| compound | space group | case | functional | remark | result |
|---|---|---|---|---|---|
| MgZn2WO6 | R3 | - | r2SCAN | - | unit-cell parameter a 5.166 Å; lattice parameter c 13.82 Å |
| Cr1 N2 W1 | Pmm2 | niobium-for-tungsten substitution (Nb_W), 12.5% niobium, -1.6% biaxial epitaxial strain on (001), i.e. {10-10} referred to the hexagonal parent cell | PBEsol | - | unit-cell parameter a 2.694 Å; cell length b 2.727 Å; lattice parameter c 4.830 Å; average nearest-neighbor distance at the 6-coordinate dopant site 2.131 Å; volume change per atom 0.195 % |
| Ga1 Mn1 | R-3m | chromium-for-manganese substitution (Cr_Mn) (site 1 of 3), 1-in-13 replacement | r2SCAN | doubtful | unit-cell parameter a 12.80 Å; lattice parameter c 7.925 Å; average nearest-neighbor distance at the 12-coordinate dopant site 2.604 Å; volume change per atom 1.236 % |
| Mo1 Si1 V2 | P42/mmc | chromium-for-vanadium substitution (Cr_V), 1-in-16 replacement | r2SCAN | - | unit-cell parameter a 4.703 Å; lattice parameter c 4.830 Å; average nearest-neighbor distance at the 14-coordinate dopant site 2.750 Å; volume change per atom -0.469 % |
| A15 V3Pt | Pm-3n | iron-for-platinum substitution (Fe_Pt), 1-in-8 replacement | r2SCAN | - | unit-cell parameter a 4.764 Å; average nearest-neighbor distance at the 12-coordinate dopant site 2.598 Å; volume change per atom -1.229 % |
| Nb1 Si6 Ti5 | Immm | aluminum-for-silicon substitution (Al_Si) (site 1 of 3), 1-in-12 replacement | r2SCAN | - | unit-cell parameter a 3.645 Å; cell length b 4.190 Å; lattice parameter c 23.06 Å; average nearest-neighbor distance at the 12-coordinate dopant site 2.784 Å; volume change per atom 0.195 % |
| O6 Sc2 Zn3 | R3m | gallium-for-zinc substitution (Ga_Zn) (site 1 of 3), 1-in-9 replacement | r2SCAN | - | unit-cell parameter a 3.326 Å; lattice parameter c 41.94 Å; average nearest-neighbor distance at the 4-coordinate dopant site 1.879 Å; volume change per atom 0.267 % |
| In2Ga3N5 | Imm2 | Pb substituting for Ga (site 2 of 2), 1 in 9 | r2SCAN | - | unit-cell parameter a 3.347 Å; cell length b 16.83 Å; lattice parameter c 4.761 Å; average nearest-neighbor distance at the 4-coordinate dopant site 2.224 Å; volume change per atom 3.780 % |
| Ni1 Pd2 Te4 | C2/m | indium-for-palladium substitution (In_Pd), 1-in-8 replacement | r2SCAN | - | unit-cell parameter a 13.03 Å; cell length b 4.156 Å; lattice parameter c 7.028 Å; average nearest-neighbor distance at the 7-coordinate dopant site 2.926 Å; volume change per atom 2.351 % |
| C5 Nb1 Ta3 Ti1 | Cm | - | r2SCAN | - | unit-cell parameter a 10.42 Å; cell length b 3.139 Å; lattice parameter c 7.703 Å |
| Ba2 Br2 Cu3 O4 | Fmmm | gallium-for-copper substitution (Ga_Cu) (site 1 of 2), 1-in-9 replacement | PBEsol | - | unit-cell parameter a 7.810 Å; cell length b 7.823 Å; lattice parameter c 14.54 Å; average nearest-neighbor distance at the 4-coordinate dopant site 1.884 Å; volume change per atom 0.279 % |
| PbI2 | - | sheet | r2SCAN | - | unit-cell parameter a 4.626 Å; distance between the outermost atomic planes 3.725 Å |
| Co2 Ge1 Zn1 | P4/mmm | - | r2SCAN | - | unit-cell parameter a 2.844 Å; lattice parameter c 5.677 Å; volumetric mass density 9.252 g/cc; average nearest-neighbor distance 2.437 Å; Zn–neighbour distance averaged over the 14 closest atoms 2.654 Å |
| Ga3 Rh1 Sn2 Y3 | - | film with its surfaces parallel to the (10-10) planes, with a thickness of about 12 Å, orientation given in the ordered crystal's own axes | PBEsol | - | unit-cell parameter a 4.279 Å; cell length b 7.156 Å; average nearest-neighbor distance 2.740 Å; distance between the outermost atomic planes 10.68 Å |
| PdCuIn4 | I422 | - | r2SCAN | - | unit-cell parameter a 6.646 Å; lattice parameter c 5.405 Å |
| Sr2Pd5Au5 | Pmmm | - | r2SCAN | - | unit-cell parameter a 4.476 Å; cell length b 5.540 Å; lattice parameter c 9.648 Å |